Crystal & Space group & Case & Theory & Remark & Result \\
\hline
hexagonal DyCsS₂ & P6₃/mmc & n-type carriers & hybrid DFT (HSE06) & - & thermoelectric power at 900 K and a carrier density of 1e+18 cm⁻³ -652 μV K⁻¹; thermoelectric power at 900 K and a carrier density of 1e+19 cm⁻³ -454 μV K⁻¹; thermoelectric power at 900 K and a carrier density of 1e+20 cm⁻³ -260 μV K⁻¹; thermoelectric power at 900 K and a carrier density of 1e+21 cm⁻³ -93 μV K⁻¹ \\
trigonal ordered MoTe₁.₅Se₀.₅ & P3m1 & holes & HSE06 + SOC & - & thermoelectric power at 900 K and a carrier density of 1e+18 cm⁻³ 231 μV K⁻¹; thermoelectric power at 900 K and a carrier density of 1e+19 cm⁻³ 481 μV K⁻¹; thermoelectric power at 900 K and a carrier density of 1e+20 cm⁻³ 295 μV K⁻¹; thermoelectric power at 900 K and a carrier density of 1e+21 cm⁻³ 120 μV K⁻¹ \\
ZrI2 & Pmn21 & holes & r2SCAN + SOC & The undoped crystal's own electrons and holes change the coefficient by 10 μV/K or more up to 10¹⁸ per cm³ at 300 K, up to 10²⁰ at 600 K and up to 10²⁰ at 900 K, and the second set's often at heavier doping and lower temperature too. Those values, of which some even have their sign reversed, hang on the gap, and on giving electrons and holes the same relaxation time. r2SCAN usually makes a gap too narrow. HSE06 gives these bands a gap of 0.65 eV & thermoelectric power at 900 K and a carrier density of 1e+18 cm⁻³ -33 μV K⁻¹; thermoelectric power at 900 K and a carrier density of 1e+19 cm⁻³ -16 μV K⁻¹; thermoelectric power at 900 K and a carrier density of 1e+20 cm⁻³ 114 μV K⁻¹; thermoelectric power at 900 K and a carrier density of 1e+21 cm⁻³ 129 μV K⁻¹ \\
MoCoB & Pnma & electrons & r2SCAN + SOC & The undoped crystal's own electrons and holes change the coefficient by 10 μV/K or more up to 10²¹ per cm³ at 300 K, up to 10²¹ at 600 K and up to 10²¹ at 900 K, and the second set's often at heavier doping and lower temperature too. Those values, of which some even have their sign reversed, hang on the overlap, and on giving electrons and holes the same relaxation time. r2SCAN can close a real gap. HSE06 gives these bands no gap & thermoelectric power at 900 K and a carrier density of 1e+18 cm⁻³ 4 μV K⁻¹; thermoelectric power at 900 K and a carrier density of 1e+19 cm⁻³ 4 μV K⁻¹; thermoelectric power at 900 K and a carrier density of 1e+20 cm⁻³ 3 μV K⁻¹; thermoelectric power at 900 K and a carrier density of 1e+21 cm⁻³ -7 μV K⁻¹ \\
triclinic CaAsO₃ & P1̄ & n-type carriers & HSE06 + SOC & - & thermoelectric power at 900 K and a carrier density of 1e+18 cm⁻³ -762 μV K⁻¹; thermoelectric power at 900 K and a carrier density of 1e+19 cm⁻³ -564 μV K⁻¹; thermoelectric power at 900 K and a carrier density of 1e+20 cm⁻³ -367 μV K⁻¹; thermoelectric power at 900 K and a carrier density of 1e+21 cm⁻³ -176 μV K⁻¹ \\
hexagonal ZnIn2S4 & P-3m1 & electrons & r2SCAN + SOC & The undoped crystal's own electrons and holes change the coefficient by 10 μV/K or more up to 10¹⁸ per cm³ at 600 K and up to 10¹⁹ at 900 K, and the second set's often at heavier doping and lower temperature too. Those values hang on the gap, and on giving electrons and holes the same relaxation time. r2SCAN usually makes a gap too narrow. HSE06 gives these bands a gap of 1.00 eV & thermoelectric power at 900 K and a carrier density of 1e+18 cm⁻³ -236 μV K⁻¹; thermoelectric power at 900 K and a carrier density of 1e+19 cm⁻³ -231 μV K⁻¹; thermoelectric power at 900 K and a carrier density of 1e+20 cm⁻³ -87 μV K⁻¹ \\
monoclinic Zn(HSeO₃)₂·2H₂O & P2₁/c & holes & r2SCAN + SOC & The holes are so heavy that they may hop rather than move in bands, which the calculation assumes & thermoelectric power at 900 K and a carrier density of 1e+18 cm⁻³ 864 μV K⁻¹; thermoelectric power at 900 K and a carrier density of 1e+19 cm⁻³ 666 μV K⁻¹; thermoelectric power at 900 K and a carrier density of 1e+20 cm⁻³ 468 μV K⁻¹; thermoelectric power at 900 K and a carrier density of 1e+21 cm⁻³ 269 μV K⁻¹ \\
triclinic SnAg₂BaSeS₃ & P1 & n-type carriers & HSE06 + SOC & - & thermoelectric power at 900 K and a carrier density of 1e+18 cm⁻³ -489 μV K⁻¹; thermoelectric power at 900 K and a carrier density of 1e+19 cm⁻³ -295 μV K⁻¹; thermoelectric power at 900 K and a carrier density of 1e+20 cm⁻³ -128 μV K⁻¹ \\
monoclinic ordered ZnSiAs₁.₅P₀.₅ & C2 & holes & r2SCAN + SOC & - & thermoelectric power at 900 K and a carrier density of 1e+18 cm⁻³ 654 μV K⁻¹; thermoelectric power at 900 K and a carrier density of 1e+19 cm⁻³ 458 μV K⁻¹; thermoelectric power at 900 K and a carrier density of 1e+20 cm⁻³ 273 μV K⁻¹; thermoelectric power at 900 K and a carrier density of 1e+21 cm⁻³ 125 μV K⁻¹ \\
Ba2SrCa3Te6 & C2/m & holes & r2SCAN + SOC & - & thermoelectric power at 900 K and a carrier density of 1e+18 cm⁻³ 611 μV K⁻¹; thermoelectric power at 900 K and a carrier density of 1e+19 cm⁻³ 414 μV K⁻¹; thermoelectric power at 900 K and a carrier density of 1e+20 cm⁻³ 224 μV K⁻¹; thermoelectric power at 900 K and a carrier density of 1e+21 cm⁻³ 74 μV K⁻¹ \\
Al2SnO(BO3)2 & R32 & holes & HSE06 + SOC & The holes are so heavy that they may hop rather than move in bands, which the calculation assumes & thermoelectric power at 900 K and a carrier density of 1e+18 cm⁻³ 834 μV K⁻¹; thermoelectric power at 900 K and a carrier density of 1e+19 cm⁻³ 636 μV K⁻¹; thermoelectric power at 900 K and a carrier density of 1e+20 cm⁻³ 437 μV K⁻¹; thermoelectric power at 900 K and a carrier density of 1e+21 cm⁻³ 234 μV K⁻¹ \\
tetragonal ordered Mg₀.₅Zn₀.₅Se & I4̄2d & holes & r2SCAN + SOC & - & thermoelectric power at 900 K and a carrier density of 1e+18 cm⁻³ 717 μV K⁻¹; thermoelectric power at 900 K and a carrier density of 1e+19 cm⁻³ 519 μV K⁻¹; thermoelectric power at 900 K and a carrier density of 1e+20 cm⁻³ 325 μV K⁻¹; thermoelectric power at 900 K and a carrier density of 1e+21 cm⁻³ 154 μV K⁻¹ \\
monoclinic aluminum orthoniobate & C2/m & holes & HSE06 + SOC & The holes are so heavy that they may hop rather than move in bands, which the calculation assumes & thermoelectric power at 900 K and a carrier density of 1e+18 cm⁻³ 790 μV K⁻¹; thermoelectric power at 900 K and a carrier density of 1e+19 cm⁻³ 592 μV K⁻¹; thermoelectric power at 900 K and a carrier density of 1e+20 cm⁻³ 393 μV K⁻¹; thermoelectric power at 900 K and a carrier density of 1e+21 cm⁻³ 192 μV K⁻¹ \\
monoclinic TiNaKO₃ & C2/c & holes & HSE06 + SOC & - & thermoelectric power at 900 K and a carrier density of 1e+18 cm⁻³ 824 μV K⁻¹; thermoelectric power at 900 K and a carrier density of 1e+19 cm⁻³ 626 μV K⁻¹; thermoelectric power at 900 K and a carrier density of 1e+20 cm⁻³ 428 μV K⁻¹; thermoelectric power at 900 K and a carrier density of 1e+21 cm⁻³ 240 μV K⁻¹ \\
BaHf(BO3)2 & R-3c & holes & HSE06 + SOC & - & thermoelectric power at 900 K and a carrier density of 1e+18 cm⁻³ 781 μV K⁻¹; thermoelectric power at 900 K and a carrier density of 1e+19 cm⁻³ 583 μV K⁻¹; thermoelectric power at 900 K and a carrier density of 1e+20 cm⁻³ 385 μV K⁻¹; thermoelectric power at 900 K and a carrier density of 1e+21 cm⁻³ 191 μV K⁻¹ \\
orthorhombic Ag₂GeS₃ & Cmc2₁ & holes & r2SCAN + SOC & The undoped crystal's own electrons and holes change the coefficient by 10 μV/K or more up to 10¹⁸ per cm³ at 900 K, and the second set's often at heavier doping and lower temperature too. Those values hang on the gap, and on giving electrons and holes the same relaxation time. r2SCAN usually makes a gap too narrow. HSE06 gives these bands a gap of 1.62 eV & thermoelectric power at 900 K and a carrier density of 1e+18 cm⁻³ 455 μV K⁻¹; thermoelectric power at 900 K and a carrier density of 1e+19 cm⁻³ 515 μV K⁻¹; thermoelectric power at 900 K and a carrier density of 1e+20 cm⁻³ 323 μV K⁻¹; thermoelectric power at 900 K and a carrier density of 1e+21 cm⁻³ 152 μV K⁻¹ \\
half-Heusler SnRhTa & - & holes & HSE06 + SOC & - & thermoelectric power at 900 K and a carrier density of 1e+18 cm⁻³ 844 μV K⁻¹; thermoelectric power at 900 K and a carrier density of 1e+19 cm⁻³ 650 μV K⁻¹; thermoelectric power at 900 K and a carrier density of 1e+20 cm⁻³ 453 μV K⁻¹; thermoelectric power at 900 K and a carrier density of 1e+21 cm⁻³ 267 μV K⁻¹ \\
trigonal carborundum & P3m1 & holes & r2SCAN + SOC & - & thermoelectric power at 900 K and a carrier density of 1e+18 cm⁻³ 740 μV K⁻¹; thermoelectric power at 900 K and a carrier density of 1e+21 cm⁻³ 163 μV K⁻¹ \\
stannite ZnCu₂SiTe₄ & I4̄2m & holes & r2SCAN + SOC & The undoped crystal's own electrons and holes change the coefficient by 10 μV/K or more up to 10¹⁹ per cm³ at 600 K and up to 10¹⁹ at 900 K, and the second set's often at heavier doping and lower temperature too. Those values, of which some even have their sign reversed, hang on the gap, and on giving electrons and holes the same relaxation time. r2SCAN usually makes a gap too narrow. HSE06 gives these bands a gap of 0.84 eV & thermoelectric power at 900 K and a carrier density of 1e+18 cm⁻³ -51 μV K⁻¹; thermoelectric power at 900 K and a carrier density of 1e+19 cm⁻³ 186 μV K⁻¹; thermoelectric power at 900 K and a carrier density of 1e+20 cm⁻³ 224 μV K⁻¹; thermoelectric power at 900 K and a carrier density of 1e+21 cm⁻³ 103 μV K⁻¹ \\
double perovskite YSr₂SbO₆ & - & holes & r2SCAN + SOC & The holes are so heavy that they may hop rather than move in bands, which the calculation assumes & thermoelectric power at 900 K and a carrier density of 1e+18 cm⁻³ 914 μV K⁻¹; thermoelectric power at 900 K and a carrier density of 1e+19 cm⁻³ 716 μV K⁻¹; thermoelectric power at 900 K and a carrier density of 1e+20 cm⁻³ 517 μV K⁻¹; thermoelectric power at 900 K and a carrier density of 1e+21 cm⁻³ 320 μV K⁻¹ \\
hexagonal CuHoGe & P6₃/mmc & holes & r2SCAN + SOC & The undoped crystal's own electrons and holes change the coefficient by 10 μV/K or more up to 10²¹ per cm³ at 300 K, up to 10²¹ at 600 K and up to 10²¹ at 900 K, and the second set's often at heavier doping and lower temperature too. Those values, of which some even have their sign reversed, hang on the overlap, and on giving electrons and holes the same relaxation time. r2SCAN can close a real gap. In the DFT code and without spin-orbit coupling, HSE06 gives these bands no gap & thermoelectric power at 900 K and a carrier density of 1e+18 cm⁻³ -33 μV K⁻¹; thermoelectric power at 900 K and a carrier density of 1e+19 cm⁻³ -33 μV K⁻¹; thermoelectric power at 900 K and a carrier density of 1e+20 cm⁻³ -32 μV K⁻¹; thermoelectric power at 900 K and a carrier density of 1e+21 cm⁻³ -19 μV K⁻¹ \\
KVO2(SeO4)·3H2O & P21 & holes & HSE06 + SOC & The holes are so heavy that they may hop rather than move in bands, which the calculation assumes & thermoelectric power at 900 K and a carrier density of 1e+18 cm⁻³ 818 μV K⁻¹; thermoelectric power at 900 K and a carrier density of 1e+19 cm⁻³ 620 μV K⁻¹; thermoelectric power at 900 K and a carrier density of 1e+20 cm⁻³ 422 μV K⁻¹; thermoelectric power at 900 K and a carrier density of 1e+21 cm⁻³ 221 μV K⁻¹ \\
orthorhombic SnCu₂Te₃ & Imm2 & holes & r2SCAN + SOC & The undoped crystal's own electrons and holes change the coefficient by 10 μV/K or more up to 10²⁰ per cm³ at 300 K, up to 10²⁰ at 600 K and up to 10²¹ at 900 K, and the second set's often at heavier doping and lower temperature too. Those values, of which some even have their sign reversed, hang on the overlap, and on giving electrons and holes the same relaxation time. r2SCAN can close a real gap. HSE06 gives these bands no gap & thermoelectric power at 900 K and a carrier density of 1e+18 cm⁻³ -15 μV K⁻¹; thermoelectric power at 900 K and a carrier density of 1e+19 cm⁻³ -12 μV K⁻¹; thermoelectric power at 900 K and a carrier density of 1e+20 cm⁻³ 8 μV K⁻¹; thermoelectric power at 900 K and a carrier density of 1e+21 cm⁻³ 78 μV K⁻¹ \\
wurtzite cadmium monoxide & P6₃mc & holes & r2SCAN + SOC & The undoped crystal's own electrons and holes change the coefficient by 10 μV/K or more up to 10¹⁹ per cm³ at 300 K, up to 10²⁰ at 600 K and up to 10²⁰ at 900 K, and the second set's often at heavier doping and lower temperature too. Those values, of which some even have their sign reversed, hang on the gap, and on giving electrons and holes the same relaxation time. r2SCAN usually makes a gap too narrow. HSE06 gives these bands a gap of 1.10 eV & thermoelectric power at 900 K and a carrier density of 1e+18 cm⁻³ -106 μV K⁻¹; thermoelectric power at 900 K and a carrier density of 1e+19 cm⁻³ -81 μV K⁻¹; thermoelectric power at 900 K and a carrier density of 1e+20 cm⁻³ 223 μV K⁻¹; thermoelectric power at 900 K and a carrier density of 1e+21 cm⁻³ 202 μV K⁻¹ \\
fcc lanthanum(III) hydride & - & n-type carriers & HSE06 + SOC & - & thermoelectric power at 900 K and a carrier density of 1e+18 cm⁻³ -11 μV K⁻¹; thermoelectric power at 900 K and a carrier density of 1e+19 cm⁻³ -72 μV K⁻¹; thermoelectric power at 900 K and a carrier density of 1e+20 cm⁻³ -308 μV K⁻¹; thermoelectric power at 900 K and a carrier density of 1e+21 cm⁻³ -194 μV K⁻¹ \\
rhombohedral iridium sesquiselenide & R3̄c & holes & r2SCAN + SOC & The undoped crystal's own electrons and holes change the coefficient by 10 μV/K or more up to 10¹⁸ per cm³ at 600 K and up to 10¹⁹ at 900 K, and the second set's often at heavier doping and lower temperature too. Those values hang on the gap, and on giving electrons and holes the same relaxation time. r2SCAN usually makes a gap too narrow. HSE06 gives these bands a gap of 1.07 eV & thermoelectric power at 900 K and a carrier density of 1e+18 cm⁻³ 61 μV K⁻¹; thermoelectric power at 900 K and a carrier density of 1e+19 cm⁻³ 230 μV K⁻¹; thermoelectric power at 900 K and a carrier density of 1e+20 cm⁻³ 321 μV K⁻¹; thermoelectric power at 900 K and a carrier density of 1e+21 cm⁻³ 163 μV K⁻¹ \\
orthorhombic BiSbS₃ & Pnma & n-type carriers & r2SCAN + SOC & The undoped crystal's own electrons and holes change the coefficient by 10 μV/K or more up to 10¹⁸ per cm³ at 900 K, and the second set's often at heavier doping and lower temperature too. Those values hang on the gap, and on giving electrons and holes the same relaxation time. r2SCAN usually makes a gap too narrow. HSE06 gives these bands a gap of 1.39 eV & thermoelectric power at 900 K and a carrier density of 1e+18 cm⁻³ -552 μV K⁻¹; thermoelectric power at 900 K and a carrier density of 1e+19 cm⁻³ -414 μV K⁻¹; thermoelectric power at 900 K and a carrier density of 1e+20 cm⁻³ -221 μV K⁻¹; thermoelectric power at 900 K and a carrier density of 1e+21 cm⁻³ -59 μV K⁻¹ \\
Sc3GaC & Pm-3m & electrons & r2SCAN + SOC & The undoped crystal's own electrons and holes change the coefficient by 10 μV/K or more up to 10²⁰ per cm³ at 300 K, up to 10²⁰ at 600 K and up to 10²¹ at 900 K, and the second set's often at heavier doping and lower temperature too. Those values hang on the overlap, and on giving electrons and holes the same relaxation time. r2SCAN can close a real gap. HSE06 gives these bands no gap & thermoelectric power at 900 K and a carrier density of 1e+18 cm⁻³ -10 μV K⁻¹; thermoelectric power at 900 K and a carrier density of 1e+19 cm⁻³ -12 μV K⁻¹; thermoelectric power at 900 K and a carrier density of 1e+20 cm⁻³ -29 μV K⁻¹; thermoelectric power at 900 K and a carrier density of 1e+21 cm⁻³ -95 μV K⁻¹ \\
rhombohedral YLa₃S₆ & R3̄ & holes & HSE06 + SOC & - & thermoelectric power at 900 K and a carrier density of 1e+18 cm⁻³ 770 μV K⁻¹; thermoelectric power at 900 K and a carrier density of 1e+19 cm⁻³ 571 μV K⁻¹; thermoelectric power at 900 K and a carrier density of 1e+20 cm⁻³ 374 μV K⁻¹; thermoelectric power at 900 K and a carrier density of 1e+21 cm⁻³ 184 μV K⁻¹ \\
orthorhombic PdK₂As₂ & Cmcm & n-type carriers & r2SCAN + SOC & The undoped crystal's own electrons and holes change the coefficient by 10 μV/K or more up to 10¹⁸ per cm³ at 600 K and up to 10¹⁹ at 900 K, and the second set's often at heavier doping and lower temperature too. Those values hang on the gap, and on giving electrons and holes the same relaxation time. r2SCAN usually makes a gap too narrow. HSE06 gives these bands a gap of 1.53 eV & thermoelectric power at 900 K and a carrier density of 1e+18 cm⁻³ -2 μV K⁻¹; thermoelectric power at 900 K and a carrier density of 1e+19 cm⁻³ -406 μV K⁻¹; thermoelectric power at 900 K and a carrier density of 1e+20 cm⁻³ -384 μV K⁻¹; thermoelectric power at 900 K and a carrier density of 1e+21 cm⁻³ -194 μV K⁻¹ \\
cubic strontium yttrate & Fd3̄m & holes & HSE06 + SOC & - & thermoelectric power at 900 K and a carrier density of 1e+18 cm⁻³ 832 μV K⁻¹; thermoelectric power at 900 K and a carrier density of 1e+19 cm⁻³ 633 μV K⁻¹; thermoelectric power at 900 K and a carrier density of 1e+20 cm⁻³ 435 μV K⁻¹; thermoelectric power at 900 K and a carrier density of 1e+21 cm⁻³ 237 μV K⁻¹ \\
germanium & - & n-type carriers & r2SCAN + SOC & The undoped crystal's own electrons and holes change the coefficient by 10 μV/K or more up to 10¹⁸ per cm³ at 600 K and up to 10¹⁹ at 900 K, and the second set's often at heavier doping and lower temperature too. Those values hang on the gap, and on giving electrons and holes the same relaxation time. r2SCAN usually makes a gap too narrow. HSE06 gives these bands a gap of 0.69 eV & thermoelectric power at 900 K and a carrier density of 1e+18 cm⁻³ -181 μV K⁻¹; thermoelectric power at 900 K and a carrier density of 1e+19 cm⁻³ -282 μV K⁻¹; thermoelectric power at 900 K and a carrier density of 1e+20 cm⁻³ -188 μV K⁻¹; thermoelectric power at 900 K and a carrier density of 1e+21 cm⁻³ -88 μV K⁻¹ \\